With harmonic transition-state theory on RPBE//rev-vdW-DF2, we obtain for the reaction Ru(cyclo[CH2CHCHCHCHCH])(cymene)* → Ru(cymene)* + cyclo[CH2CHCHCHCHCH]* on Ru(10-11) (cymene: p-cymene) (remark: the barrier may be too low, as DFT didn't follow the whole path; the barrier may be far too high, as the path may not begin at the reactant's lowest pose) a log10 of the forward rate constant in s⁻¹ (200 °C) of 7.8, a log10 of the forward rate constant in s⁻¹ (300 °C) of 8.8, a log10 of the forward rate constant in s⁻¹ (400 °C) of 9.5 and a log10 of the backward rate constant in s⁻¹ (300 °C, per site at unit coverages) of -4.5.
With harmonic transition-state theory on rev-vdW-DF2, we obtain for the reaction SiCl* + H* → HCl* + Si* on Mo(321) (remark: this method missed its lab check on barriers; the barrier may be far too high, as the path may not begin at the reactant's lowest pose; probably too high; only an estimate, as no saddle converged) a log10 of the forward rate constant in s⁻¹ (200 °C, per site at unit coverages) of -3.1, a log10 of the forward rate constant in s⁻¹ (300 °C, per site at unit coverages) of 0.0, a log10 of the forward rate constant in s⁻¹ (400 °C, per site at unit coverages) of 2.2 and a log10 of the backward rate constant in s⁻¹ (300 °C, per site at unit coverages) of 11.8.
With harmonic transition-state theory on r2SCAN+rVV10//rev-vdW-DF2, we obtain for the surface reaction Rh(CH$_2$CHCH$_2$)$_2$(ads) + H(ads) → Rh(CH$_2$CHCH$_2$)(ads) + CH$_3$CHCH$_2$(ads) on Rh(111) (remark: the same calculation in rev-vdW-DF2 missed its lab check on barriers; the saddle is only one stage's, and another may be higher; DFT didn't follow the whole path; the slab's lower magnetic state isn't used) a log10 of the forward rate constant in s⁻¹ (200 °C, per site at unit coverages) of 2.2, a log10 of the forward rate constant in s⁻¹ (300 °C, per site at unit coverages) of 4.1, a log10 of the forward rate constant in s⁻¹ (400 °C, per site at unit coverages) of 5.5 and a log10 of the backward rate constant in s⁻¹ (300 °C, per site at unit coverages) of 6.7.
Calculations on the surface reaction CCHCHCHCHC_ads → CHCHCHC_ads + CHC_ads on C54 TiSi$_2$(111), Si termination with harmonic transition-state theory on rev-vdW-DF2 (remark: this method missed its lab check on barriers; the barrier may be far too high, as the path may not begin at the reactant's lowest pose) yield a log10 of the forward rate constant in s⁻¹ (200 °C) of 2.2, a log10 of the forward rate constant in s⁻¹ (300 °C) of 4.1 and a log10 of the forward rate constant in s⁻¹ (400 °C) of 5.5.
With harmonic transition-state theory on rev-vdW-DF2, we obtain for the reaction CCHCHCHCCHC* → CCHCHCHC* + CHC* on Ir(111) (remark: this method missed its lab check on barriers) a log10 of the forward rate constant in s⁻¹ (200 °C) of -2.0, a log10 of the forward rate constant in s⁻¹ (300 °C) of 0.9, a log10 of the forward rate constant in s⁻¹ (400 °C) of 3.0 and a log10 of the backward rate constant in s⁻¹ (300 °C, per site at unit coverages) of 1.5.